DFT results

With r²SCAN, we obtain for orthorhombic Fe5ZnN2 in Cmmm, No. 65 a rigidity modulus of 84 GPa and an elastic modulus of 219 GPa.
Calculations on monoclinic KFe2(HSeO3)(SeO3)3 in P2, No. 3 with r2SCAN+U yield a rigidity modulus of 26 GPa and an elastic modulus of 65 GPa.
Calculations on MnAl2VSe5 in Cm with r²SCAN yield a rigidity modulus of 16 GPa and an elastic modulus of 41 GPa.
Calculations on tetragonal BaAgCuSiSe4 in I-4, No. 82 with r2SCAN+rVV10 yield a rigidity modulus of 17 GPa and an elastic modulus of 45 GPa.
Calculations on monoclinic NaVSO3F4 in P21/m, No. 11 with r2SCAN+U yield a rigidity modulus of 8 GPa and an elastic modulus of 21 GPa.
With r²SCAN, we obtain for Mn4Pt2Cu2N in P4/mmm a rigidity modulus of 76 GPa and an elastic modulus of 195 GPa.
Calculations on tetragonal Co5Al4 in I4/mmm, No. 139 with r²SCAN yield a rigidity modulus of 104 GPa and an elastic modulus of 260 GPa.
Calculations on trigonal CuCo3O5 in P3m1, No. 156 with r2SCAN+U yield a rigidity modulus of 42 GPa and an elastic modulus of 109 GPa.
With PBEsol, we obtain for tetragonal MnHfTi4N5 in P4/nmm, No. 129 a rigidity modulus of 187 GPa and an elastic modulus of 462 GPa.
Calculations on Ba3Co3Fe2O12 in Ia-3d with r2SCAN+U yield a rigidity modulus of 55 GPa and an elastic modulus of 142 GPa.
With r2SCAN+U, we obtain for monoclinic CoFeVO5 in C2/c, No. 15 a rigidity modulus of 57 GPa and an elastic modulus of 150 GPa.
Calculations on tetragonal Sr8CoBi3N3 in P4/mmm, No. 123 with r2SCAN+rVV10 yield a rigidity modulus of 36.2 GPa and an elastic modulus of 87 GPa.
Calculations on trigonal Mg3Nb6O11 in P-3m1, No. 164 with r²SCAN yield a rigidity modulus of 95 GPa and an elastic modulus of 246 GPa.
With r2SCAN+U, we obtain for MgV3Si2O8 in R-3m a rigidity modulus of 112 GPa and an elastic modulus of 284 GPa.
With PBEsol, we obtain for hexagonal Fe3Ni in P63/mmc, No. 194 a rigidity modulus of 117 GPa and an elastic modulus of 299 GPa.
With r2SCAN+rVV10, we obtain for trigonal Mg5Cd2Fe2S10 in P-3m1, No. 164 a rigidity modulus of 28 GPa and an elastic modulus of 73 GPa.